DFT-HSE06 predicts that Ca4CoNi3O4 [Fmmm] (remark: doubtful: it includes the strain energy of another functional's geometry) has a mixing energy relative to CaNiO and CaCoO in the P42/mmc structure of -4.458 meV atom⁻¹.